Crystal	Symmetry	Functional	Result
cubic CuTe₈V₄	F4̄3m	PBEsol	total magnetic moment per atom 0.47 Bohr magnetons per atom
tetragonal GeHgRb₂Se₄	I4̄2m	PBEsol	me* 0.43 m_0